Calculated properties

A neutral lanthanum antisite on the calcium site (site 1 of 2) in tetragonal Ca3LaSn12 [P4/mmm] (32-atom host supercell) was studied in PBEsol, where its density of states within about 0.4 eV of the Fermi energy equals 0.465 states/eV per atom.
Within r2SCAN, Ta substituting for Zr in ZrTe [P-6m2] (1 in 18) is found to have a density of states within about 0.4 eV of the Fermi energy of 0.320 states/eV per atom.
Within r²SCAN+D3(BJ), a (11-20) slab of hexagonal KScO2 [P6_3/mmc] (thickness t = 6.4 Å) is found to have a specific surface energy of 1.25 J m⁻².
Within HSE06, a (101) slab of tetragonal HfSb2 [I4/mcm] (thickness t = 9.0 Å) is found to have a WF of 4.87 eV.